* Li4Ca3Si2N6 (C2/m, no. 12), C_{N} defect (4-fold site), substituted fraction x = 1/12: AM05 net spin magnetisation per cell 0.999 Bohr magnetons, largest local magnetic moment (spin contribution) 0.245 Bohr magnetons
* B20 cobalt monosilicide (P213, no. 198), vanadium dopant on a cobalt site, substituted fraction x = 1/16: PBEsol+SOC (remark: doubtful: the moment doesn't fit the electron count, so bands are partly filled on this k-mesh) net spin magnetisation per cell 2.258 Bohr magnetons, largest local magnetic moment (spin contribution) 0.924 Bohr magnetons, largest orbital moment magnitude on any atom 0.016 Bohr magnetons